DFT results

[DFT-HSE06] amorphous SiO₂ capped with amorphous Hf₀.₅Zr₀.₅O₂, Zr atom (bonded to 5 O at 1.94 to 2.16 Å; 2.0 Å from the defect's centre; 1.3 Å into the amorphous Hf0.5Zr0.5O2 from the interface) at an O vacancy (charge +2; 0.3 Å into the amorphous Hf0.5Zr0.5O2 from the interface) in a stack (remark: one small model of the interface; includes a wider rearrangement of the stack; atoms move off their sites): intrinsic-atomic-orbital (IAO) charge of Zr (ground state) = 1.62 e
[RPBE] SiO2 on Si(001), Si dangling bond (backed by three Si, a centre of the Pb family) near the interface, 0.9 Å into the Si from interface 1, total charge 0, reaction: Si• + H2 → Si-H + H (remark: one path at one site in one model; the released atom ends up bonded, not free; the products have a lower arrangement; the same calculation in HSE06 missed its lab check): reverse barrier = 0.14 eV, reaction energy (final less initial state) = 0.24 eV
[harmonic transition-state theory on optB88-vdW//rev-vdW-DF2] the reaction SiH3Cl* → SiH2Cl* + H* on Si-terminated CoSi2(111) precovered with 2.7 Me-amd per nm², 1.49 nm² cell, Me-amd: N,N'-dimethylacetamidinate (remark: the same calculation in rev-vdW-DF2 missed its lab check on clean surfaces' barriers; the layer rearranges into a lower form than its reference; the layer has a lower arrangement that the search missed; DFT didn't follow the whole path): log10 of the backward rate constant in s⁻¹ (300 °C, per site at unit coverages) = 0.8
[r²SCAN with half a core hole] a-InGaZnO₄ (cooling rate 270 K/ps), O atom (neighbours Ga at 1.85 Å (which has 4 O), In at 2.06 Å (5 O), In at 2.14 Å (6 O)), non-defective cell, melt-quench realization 5, spectrum broadened by 1 eV, photon energies calibrated using the experimental ZnO peak (remark: such values missed their lab check; a learned potential made the glass): onset of the O K-edge absorption (where the cross-section reaches 0.25 Mb) = 531.80 eV, centroid of the O K-edge absorption (over 528 to 548 eV) = 538.86 eV, peak energy of the O K-edge absorption (1st of 3 peaks) = 534.4 eV, peak energy of the O K-edge absorption (2nd of 3 peaks) = 540.3 eV, peak energy of the O K-edge absorption (3rd of 3 peaks) = 544.9 eV
[LAK on r²SCAN geometries] I-doped ZnTe (F-43m, 2.8×10²⁰ cm⁻³, 1.56% of Te sites substituted), periodic impurity array (q = 0), undoped r2SCAN+rVV10 latt. params., w/o SOC (remark: not checked against measurements; the sampled k-points may miss some valleys): Fermi level above the conduction band edge (undoped host with as many electrons in jellium) = 0.395 eV
[DFT-r2SCAN] W(Al) Σ3 (111)/[1-10] symmetric tilt grain boundary, bcc W host with Al at the boundary, areal solute density 1/0.70 nm⁻² (remark: not checked against measurements): free-surface segregation energy from a substitutional site in bulk W (negative if bound) (solute at its most stable site on either fracture surface) = -1.43 eV
[DFT-r2SCAN] amorphous mixed oxide of indium, gallium and zinc in the atomic proportions 1:1:4, In atom (bonded to 6 O; 2.13 Å from the defect) at an O vacancy with one H 4.2 Å away (charge -1; as H on metal; the missing O was bonded to 4 Zn; the metals nearest to the vacant site are Zn at 1.5 Å, Zn at 1.7 Å, In at 2.1 Å, Zn at 2.7 Å and Zn at 3.3 Å) (remark: not checked against measurements; a learned potential made the glass; it may ionize in a larger cell; metals trap two of the electrons, and in HSE06 such forms are almost never as stable as charge +1; without the cell's charged background, about 0.2 eV higher per unit of positive charge; with the core hole its sign may differ): initial-state In 1s binding-energy shift (relative to its element's mean in the defect-free film) = 0.16 eV, initial-state In 1s binding-energy shift (relative to the same atom without the defect) = -0.11 eV
[DFT-HSE06] Fe on Mo's site beside a vacancy of Se in free-standing monolayer 2H-MoSe2 (remark: may be a broken-symmetry spin state; such sites, shapes and spins missed their lab check): net spin moment (charge +1) = 1 μB